DFT results

Compound, System, Functional, Remark, TS energy relative to separated reactants [eV], Activation energy E_a referenced to the adsorbed state [eV]
amorphous SiO2 with 4.1 OH per nm², "reaction [C2H3O2]* + TiCl4 → Cl* + [C2H3O2]TiCl3 at a full inhibitor layer of acetic acid (bound by AcOH + OH* → C2H3O2* + H2O; 3.4 per nm²), 1.45 nm² cell", r2SCAN+rVV10, not checked against measurements; an unconfirmed saddle; one patch of a glass that a learned potential made; the slab has a lower form, 0.49, 1.33